We ran WC on a 2D slab of Bi6SSe4Te4 (remark: doubtful) and found that its electron affinity χ is 4.98 eV.

We ran DFT-PBE on a 2D slab of ordered GeAs0.5P0.5 (isotropic in-plane strain of +1.5%) (remark: doubtful) and found that its electron affinity χ is 3.99 eV.